Simulation summary

compound & case & theory & remark & result \\
\hline
amorphous Ga-Zn mixed oxide with a molar Ga-to-Zn ratio of 5:1 & 12 Zn atoms, pristine, quenched model 8 & LAK on r2SCAN geometries & such values missed their lab check; a learned potential made the glass & mean absolute ⁶⁷Zn NQCC (C_Q) over all Zn nuclei 18.3 MHz; mean absolute ⁶⁷Zn quadrupolar coupling constant C_Q over the 9 sites coordinated by 4 O atoms 19.7 MHz; mean absolute ⁶⁷Zn quadrupolar coupling constant C_Q over the 3 sites coordinated by 5 O atoms 14.2 MHz \\
amorphous In-Ga-Zn oxide (In:Ga:Zn = 3:1:1) & 14 Zn atoms, defect-free, quenched sample 7 & LAK on r2SCAN geometries & such values missed their lab check; a learned potential made the glass & mean absolute ⁶⁷Zn NQCC (C_Q) over all Zn nuclei 22.8 MHz; mean absolute ⁶⁷Zn quadrupolar coupling constant C_Q over the 11 sites coordinated by 4 O atoms 22.8 MHz; mean absolute ⁶⁷Zn quadrupolar coupling constant C_Q over the 3 sites coordinated by 5 O atoms 23.1 MHz \\